First-principles data

compound; symmetry; system; method; remark; result
α-Al2O3; R-3c; Zr on Al's site next to interstitial H, charge -1, C3 symmetry; RPBE at r2SCAN's lattice; -; bond length r(H–Al) in the defect centre 1.690 Å
AlAs; -; O–H defect pair (O_As–H_i), Cs-symmetric defect, net charge 0; r²SCAN; further local modes may be missing; "shortest H–Al bond length at the defect (64-site supercell, single k-point) 1.687 Å; mean O–Al distance over 2 neighbors of the defect O atom in a 64-site cell with one k-point 1.875 Å; net spin magnetic moment 0 Bohr magnetons"